Calculated properties

1. Mg2AsO5 in Pnnm, -3% uniaxial strain along [010]: DFT (PBEsol) (remark: doubtful) average DOS within approximately ±0.4 eV of the Fermi level 0.481 states/eV per atom
2. CdZnS2 in P3m1, +1.5% biaxial strain in the (0001) plane: DFT (PBE) me* 0.14 m_0
3. 15R-SiC in R3m, +1.5% shear strain between [0001] and [11-20]: DFT (PBEsol) calculated direct band gap 3.101 eV; vs lab value: unstrained SiC (3C, F-43m): smallest direct gap = 6.0 eV (298 K)
4. ordered In0.8Ga0.2P0.6Sb0.4 in R3m, -4.5% (11-20) biaxial strain: SevenNet-0 (machine-learned potential) strain-induced change in total energy 24.07 meV atom⁻¹, direction-averaged in-plane stress σip (positive for tension) -2.756 GPa
5. zinc-blende HfC, uniaxial strain ∥ [111]: -1.2%: DFT (PBEsol) (remark: without LO-TO splitting) highest optical phonon frequency at Γ 568 1/cm
6. PbSiCSn in R3m: DFT (r2SCAN) (remark: doubtful: it includes the strain energy of another functional's geometry) ΔHf 0.20 eV/atom
7. CdNiY2Mg in Cmmm: PET-OMat-S (machine-learned potential) (remark: without LO-TO splitting) highest optical phonon frequency at Γ 210 1/cm
8. ScInNP in P3m1: GW (G0W0 from LDA) calculated band-gap energy 1.75 eV
9. ReTaW2S8 in P-6m2: HSE03 maximum local spin moment 0.495 μB
10. ordered CdS0.5Se0.5 in R3m, strained +1.8% in shear between [11-20] and [0001]: vdW-DF2 (remark: doubtful: the gap is so narrow that the bands may be inverted) harmonic mean of the directional hole effective masses 0.123 m_0
11. Co4B3 in C2/c, +3% (100) biaxial strain: DFT (PBEsol) calculated band-gap energy 0.00 eV
12. Li8ZrO6 in R-3: HSE06@PBE calculated band-gap energy 7.00 eV
13. wurtzite AlN, uniaxial strain ∥ [11-20]: -1.5%: DFT (PBE) unit cell dimension a 3.127 angstrom, c-axis lattice parameter 5.031 angstrom, theoretical density 3.227 g cm⁻³, mean nearest-neighbour distance 1.893 angstrom, smallest first-neighbour distance of nitrogen 1.893 angstrom, distance from N to its farthest first-shell neighbor 1.912 angstrom; vs lab value: unstrained AlN (wurtzite, P63mc): a = 3.112 Å (300 K), density = 3.27 g/cm³ (ceramic)
14. ReSnS2Se2 in P3m1, -1% (0001) biaxial strain: r2SCAN+D3(BJ) out-of-plane strain ε⊥ for the (0001) orientation 0.447 %
15. TiO2 in P3221, uniaxial strain ∥ [1-100]: +0.8%: DFT (PBEsol) me* 1.15 m_0; vs lab value: unstrained TiO2 (anatase, I41/amd): electron mass = 1 m_e (approximate)
16. SnPb2Se2Te in I4mm: DFT (PBE) calculated direct band gap 0.241 eV